Calculated properties

Formula, Case, Method, Remark, ¹⁷O C_Q [MHz]
low-density amorphous structure of InGaZnO₄ at 5.24 grams per cubic centimetre, "O atom (bonded to 2 In and 2 Zn; 3.00 Å from the defect) at an O vacancy holding one H (charge -1; as H on metal; the missing O was bonded to 1 In, 1 Ga and 1 Zn; nearest metals In at 1.5 Å, Ga at 1.7 Å, Zn at 1.9 Å, Zn at 3.4 Å and Zn at 3.4 Å)", LAK on r2SCAN geometries, "such values missed their lab check; a learned potential made the glass; metals trap two of the electrons, and in HSE06 such forms are almost never as stable as charge +1; the sign means little, as η is near 1", 3.67